Crystal  Symmetry  Case  Method  Remark  Result
Mo<sub>2</sub>RuSe<sub>4</sub>  P-1  electron transport  r2SCAN + SOC  The undoped crystal's own electrons and holes change the coefficient by 10 μV/K or more up to 10¹⁸ per cm³ at 600 K and up to 10¹⁹ at 900 K, and the second set's often at heavier doping and lower temperature too. Those values hang on the gap, and on giving electrons and holes the same relaxation time. r2SCAN usually makes a gap too narrow. HSE06 gives these bands a gap of 0.85 eV  highest power factor normalised by the relaxation time at 300 K with a Seebeck coefficient of magnitude no less than 100 microvolts per K 6.6 ×10¹⁰ W/(m K² s)
Al<sub>2</sub>F<sub>9</sub>Sc  P-3m1  holes in the valence band  r2SCAN + SOC  -  maximum PF/τ at 300 K 37 ×10¹⁰ W/(m K² s); maximum PF/τ at 600 K 50 ×10¹⁰ W/(m K² s); maximum PF/τ at 900 K 56 ×10¹⁰ W/(m K² s)